Computed values

With r2SCAN+rVV10, we obtain for monoclinic TaPt₄Se₁₀ in C2/m a ΔE_f of -0.49 eV atom⁻¹.
With PBEsol, we obtain for rhombohedral CdHg₂Zn₂Se₅ in R3m (R3m-ordered, unlike-pair fraction 12%) a ΔE_f of -0.42 eV atom⁻¹.